Simulation summary

RPBE//r2SCAN+rVV10 gives tricarbonyl(trimethylenemethane)ruthenium adsorbed on clean Ru(0001) (surface cell area 1.01 nm²) (remark: not checked against measurements; the adsorbed molecule has a nearly broken bond) an adsorption energy of the intact molecule, negative when bound of -0.93 eV. optB88-vdW//r2SCAN+rVV10 gives trimethylgallium adsorbed on a full inhibitor layer of (dimethylamino)trimethylsilane (bound by SiMe3(NMe2) → SiC5H14N* + ½ H2; 2.0 per nm²), less one molecule per cell, on clean Mo(110) (surface cell area 1.54 nm²) (remark: not checked against measurements) an adsorption energy of the intact molecule, negative when bound of -1.68 eV. optB88-vdW//r2SCAN+rVV10 predicts that RuO4 adsorbed on methylated amorphous SiO2 as a model for SiOCH, with 2.8 Si–CH3 nm⁻² and 1.4 OH nm⁻² (surface cell area 1.45 nm²) (remark: not checked against measurements; a lower, reacted state exists; one patch of a glass that a learned potential made; the slab may have a lower form) has an adsorption energy of the intact molecule, negative when bound of -0.69 eV. optB88-vdW//r2SCAN+rVV10 gives tetrakis(dimethylamido)zirconium adsorbed on a full inhibitor layer of bis(dimethylamino)dimethylsilane (bound by SiMe2(NMe2)2 → SiC4H12N* + C2H6N*; 1.3 per nm²), less one molecule per cell, on clean W(110) (surface cell area 1.48 nm²) (remark: not checked against measurements; its electronic state is in doubt) an adsorption energy of the intact molecule, negative when bound of -2.22 eV.